Simulation summary

Sb(Ga) in monoclinic Ga₂O₃ (octahedral Ga site, neutral charge state) was studied in HSE06, where its separation between the antimony atom and each of its 2 nearest oxygen atoms equals 2.11 Å, its Sb–O stretching force constant for the 2 nearest O neighbors equals 6.0 eV/Å², its d(Sb–O) for the 3rd nearest O atom equals 2.16 Å, its k_stretch(Sb–O) for the 3rd nearest O equals 3.4 eV/Å², its distance between Sb and its 4th closest O neighbour equals 2.23 Å and its Sb–O stretching force constant for the 4th nearest O atom equals 1.8 eV/Å².